Task: estimate the DFT (LDA) result for Hf substituting for Zr in ZrTa2AlC2 (P63/mmc) (1 in 8).
Answer: density of states within about 0.4 eV of the Fermi level 0.289 states/eV per atom